Computed values

compound & case & functional & remark & lower bound on the orders of magnitude by which uptake is faster on W(110) than on Al2O3 at 350 °C & log10(uptake rate on W(110) / uptake rate on Al2O3) at 350 °C, upper limit \\
\hline
clean W(110) compared with amorphous Al2O3 with an OH density of 7.2 nm⁻² & initial uptake of tetrakis(dimethylamido)hafnium after the inhibitor acetic acid (100 Pa; a layer with a one-molecule gap in each cell wherever it stays), precursor supplied at 10 Pa & transition-state theory on optB88-vdW//r²SCAN+rVV10 (no better than guessing on published processes) & r2SCAN+rVV10 missed its lab check on sticking probabilities; first steps on ideal surfaces, not a film's selectivity; one patch of a glass that a learned potential made; the limits are for a further step that takes 1 s or no time; the slab has a lower form; this approach missed its lab check on selectivity; uptake on Al2O3 may be too low; uptake on W(110) is rough & -7.9 & -6.9 \\